Q: What does DFT (r2SCAN) give for ZrMoP (P-62m)?
A: The ħω_p (r²SCAN) is 2.42 eV, the ρ(300 K) for 8 nm × 8 nm wire from r2SCAN is 50.5 uOhm cm, the phonon-limited resistivity at 77 K from the Ziman formula (r2SCAN) is 5.63 uOhm cm, the r2SCAN phonon-limited TCR at 300 K is 0.39 % per K, the electron momentum relaxation time at 300 K (Drude model) is 15.7 fs and the resistivity ratio of the least conductive to the most conductive direction at the r2SCAN level is 2.24.

Task: estimate the DFT (r2SCAN) result for C4UZr3 (I4/mmm).
Answer: ħω_p (r²SCAN) 3.76 eV, ρ(300 K) for 8 nm × 8 nm wire from r2SCAN 26.2 uOhm cm, phonon-limited resistivity at 77 K from the Ziman formula (r2SCAN) 1.11 uOhm cm, r2SCAN phonon-limited TCR at 300 K 0.48 % per K, Drude momentum relaxation time at T = 300 K calculated with r²SCAN 18.1 fs and resistivity ratio of the least conductive to the most conductive direction at the r2SCAN level 2.28